formula  space group  system  experimental value  theory  remark  result
orthorhombic Ag5Se2S  #44  -  -  DFT (r2SCAN)  doubtful: it includes the strain energy of another functional's geometry  formation energy from the elements -0.06 eV per atom
Ag4In  I4/m  -  -  DFT (r2SCAN)  -  formation energy from the elements -0.04 eV per atom
trigonal NaSr2Ta3O9  #164  neutral point defect V_Ta (site 2 of 2), pure-element reservoirs, 30-atom supercell  -  SevenNet-0 (machine-learned potential)  -  formation energy E_f 4.05 eV
rhombohedral Ru5Rh(10-10) slab  #155  5.4 Å slab  -  HISS  doubtful: it includes the strain energy of another functional's geometry  γ_surf 3.67 J/m²
tetragonal Ti3MnRh4  #123  neutral point defect V_Ti (next to 4 Mn, 8 Rh and 2 Ti), supercell of 32 atoms  -  DFT-PBEsol  not the ground state  near-Fermi-level density of states (DOS, window half-width ≈ 0.4 eV) 0.788 states/eV per atom; near-E_F spin polarization -5.41 %; total spin moment per cell 17.03 Bohr magnetons; maximum local spin moment 3.753 Bohr magnetons
orthorhombic MgZr3(100) slab  #59  10.3 Å slab  -  WC  doubtful: it includes the strain energy of another functional's geometry  γ_surf 1.51 J/m²
triclinic V3GaO8  #1  -  -  DFT-PBEsol  -  computed maximum gap around the Fermi energy 1.299 eV; computed HOMO-LUMO gap 0.000 eV
tetragonal ScNbCo2  #123  -  -  DFT (LDA)  doubtful: it includes the strain energy of another functional's geometry  formation energy from the elements -0.24 eV per atom
LaSm3N4  Pm-3m  -  -  DFT (r2SCAN)  -  formation energy from the elements -1.50 eV per atom
Ge3C  Imm2  (100) surface, 9.3 Å film  -  AM05  -  near-Fermi-level density of states (DOS, window half-width ≈ 0.2 eV) 0.354 states/eV per atom
DyRh2Si2  I4/mmm  (100) surface, 4.0 Å film  -  DFT (r2SCAN)  -  vacuum work function 4.21 eV
monoclinic CoSi(010) slab  #14  8.7 Å slab  CoSi (P213): work function 4.87 eV (polycrystal)  OFR2  -  vacuum work function 4.51 eV